Q: What does the mean of r2SCAN and BEEF-vdW give for O/Co/Co/Cu(111)?
A: The O adsorption energy at 1/4 ML is -2.64 eV, the change in work function at 1/4 ML is 0.59 eV and the energy of swapping the top two layers under oxygen is 0.00 eV/atom.

Task: estimate the r2SCAN (unrelaxed, k points: 4) result for Ga for Ge in the film (site 6, with 3 Ti, 1 Ge and 2 Si as neighbours) at a contact of amorphous Ti0.33(Si,Ge)0.67 on Si0.5Ge0.5, sample 3.
Answer: segregation energy from the bulk -0.49 eV and shift of the electron barrier 0.048 eV

Q: What does HSE06 with spin–orbit coupling give for P for Ge in plane 4 (site 4, with 1 Ge and 3 Si as neighbours) at a contact of amorphous Ti0.33(Si,Ge)0.67 on Si0.5Ge0.5, sample 2?
A: The segregation energy from the bulk is -0.66 eV and the shift of the electron barrier is -0.964 eV.

Q: What does r2SCAN give for Ga for Si in plane 1 (site 5, with 2 Ti and 3 Si as neighbours) at a contact of amorphous Ti0.50Si0.50 on Si, wide sample 9?
A: The volume added by the dopant is 4.45 Å³, the energy left once the dopant is taken out is 0.00090 eV and the volume change left once the dopant is taken out, in size is 0.29 Å³.

Task: estimate the HSE06 with spin–orbit coupling result for Al for Si in plane 2 (site 1, with 2 Ge and 2 Si as neighbours) at a contact of amorphous Ti0.62(Si,Ge)0.38 on Si0.5Ge0.5, sample 2.
Answer: segregation energy from the bulk -0.86 eV and shift of the electron barrier 0.138 eV

Q: What does r2SCAN give for the boron dopant replacing silicon at site 3 of plane 1, next to 2 Ti, 1 Ge and 2 Si atoms, at the interface between Si0.5Ge0.5 and amorphous Ti0.50(Si,Ge)0.50 (sample 16)?
A: The volume added by the dopant is -13.0 Å³, the energy left once the dopant is taken out is 0.0012 eV and the volume change left once the dopant is taken out, in size is 0.47 Å³.

Q: What does r2SCAN give for S for Si in the film (site 6, with 7 Ti and 2 Si as neighbours) at a contact of amorphous Ti0.50Si0.50 on Si, wide sample 3?
A: The volume added by the dopant is 2.87 Å³, the energy left once the dopant is taken out is 0.0016 eV and the volume change left once the dopant is taken out, in size is 0.074 Å³.

Task: estimate the PET-MAD (a learned potential) result for a (11-22) Ru GB with O solute in interstitial void 2.
Answer: segregation energy per defect -0.2 eV and excess volume 0.434 Å

Task: estimate the the mean of r2SCAN and BEEF-vdW result for oxygen on the (0001) face of cobalt subjected to -3% strain.
Answer: O adsorption energy at 1/4 ML -2.43 eV, O adsorption energy from 1/4 to 1/2 ML -1.42 eV, O adsorption energy from 1/2 to 1 ML -0.44 eV, change in work function at 1/4 ML 0.83 eV, upright O vibration at 1/4 ML 523 cm⁻¹ and energy of swapping the top two layers under oxygen 0.00 eV/atom

Q: What does r2SCAN give for a Σ17(223) grain boundary in Cu with O at interstitial site 1?
A: The segregation energy per defect is -1.03 eV, the boundary energy is 0.0900 J/m², the excess volume is 0.359 Å and the specific resistance is 0.474 fΩ m².

Task: estimate the the mean of r2SCAN and BEEF-vdW result for an O adlayer on a monolayer Mo film on Rh(111) under an imposed strain of +2%.
Answer: O adsorption energy at 1/4 ML -4.27 eV, change in work function at 1/4 ML -0.09 eV and energy of swapping the top two layers under oxygen 0.56 eV/atom

Q: What does r2SCAN (on a learned potential's structure, mesh ang: 32) give for the S-segregated Σ5(310) boundary in Ir (interstitial position 1)?
A: The segregation energy per defect is -1.99 eV and the boundary energy is 0.39 J/m².